AuHf (space group P4/nmm, #129)
functional: hybrid DFT (HSE06)
DOS within ~0.4 eV of EF: 0.367 states/eV per atom

HfTa3Nb2N6 (space group P3m1), neutral Hf vacancy, 48-atom cell
functional: hybrid DFT (HSE06)
DOS within ~0.4 eV of EF: 0.179 states/eV per atom

RhPt4Al5 (space group P4/m, #83), V_{Al}[0] defect (14-fold site), calculated in a cell of 30 atoms
functional: r2SCAN+SOC
DOS within ~0.4 eV of EF: 0.421 states/eV per atom

B2 CoGa (space group Pm-3m)
functional: DFT-LDA
DOS within ~0.4 eV of EF: 0.632 states/eV per atom

Ti3Co4Al (space group P4/mmm), Zn substituting for Al, 1 in 4
functional: DFT (r2SCAN)
DOS within ~0.4 eV of EF: 0.396 states/eV per atom
degree of spin polarisation around EF: 79.38 %
net spin magnetisation per cell: 10.83 μ_B
maximum site-projected spin moment: 1.173 μ_B

InAl5N3P3 (space group P3m1, #156), Si_{N} defect (site 1 of 3), 1 out of 12
functional: DFT (PBEsol)
DOS within ~0.4 eV of EF: 0.059 states/eV per atom

AgIn2Ga9 (space group P4/mmm, #123)
functional: DFT (r2SCAN)
DOS within ~0.4 eV of EF: 0.355 states/eV per atom

MnCoGa2 (space group I4/mmm, #139), Mn_{Ga}[0] defect, calculated in a cell of 32 atoms
functional: DFT (r2SCAN)
remark: doubtful: it relaxed to a cell whose proportions differ from the given one's by over 8%
DOS within ~0.4 eV of EF: 0.444 states/eV per atom
degree of spin polarisation around EF: 0.41 %
net spin magnetisation per cell: 4.153 μ_B
maximum site-projected spin moment: 3.685 μ_B

HfMo2 (space group Fd-3m), neutral Mo vacancy, 24-atom cell
functional: hybrid DFT (HSE06)
DOS within ~0.4 eV of EF: 0.599 states/eV per atom

Sc6Al2CO (space group Fm-3m, #225), Si_{Al} defect, 1 out of 8
functional: DFT (PBEsol)
DOS within ~0.4 eV of EF: 0.474 states/eV per atom

Pt3Te8 (space group R-3, #148)
functional: SCAN+rVV10
DOS within ~0.4 eV of EF: 0.463 states/eV per atom

fluorite-type PtSn2, Ga_{Pt} defect, 1 out of 8
functional: HISS
remark: doubtful
DOS within ~0.4 eV of EF: 0.324 states/eV per atom